{"formula": "Sr2CaGa3Sn3H3", "sg": "R3", "xc": "PET-OMat-S+D3(BJ) (machine-learned potential)", "GH [GPa]": 31.52, "Hill-averaged Young's modulus [GPa]": 76.82, "C11 [GPa]": 108.5, "C12 [GPa]": 30.13, "C13 [GPa]": 25.13, "C33 [GPa]": 54.97}
{"formula": "In3Ga2N5", "sg": "C2/m", "xc": "DFT-PBEsol", "remark": "doubtful: the gap is so narrow that the bands may be inverted", "directionally averaged hole effective mass (harmonic mean) [mₑ]": 0.565}